Simulation summary

Crystal & System & Theory & Lowest Wiberg bond order from V to the ligand's O & Highest Wiberg bond order from V to the ligand's O & Lowest Wiberg bond index (WBI) among the vanadium–oxo bonds & Maximum V–O(oxo) Wiberg bond index (WBI) & V-OH bond order (Wiberg) \\
\hline
aqueous [VO$_{2}$(O$_{2}$)(OH)]²⁻ ion & roughly trigonal bipyramidal, singlet, ligand bound by 2 O; ligand, in any protonation state: peroxide & ωB97M-V/SMD//B3LYP-D4 with no outer waters & 0.56 & 0.64 & 1.57 & 1.58 & 0.61 \\